Formula, Symmetry, Case, Theory, Remark, Mean density of states in a window of roughly ±0.4 eV centred on EF [states/eV per atom]
orthorhombic YGeBi, Cmcm, -, TM, doubtful, 0.365
trigonal MgLaIr2Ge2, P-3m1, "Zr-on-La substitution (Zr_La), 1 out of 6", SCAN+rVV10, -, 0.588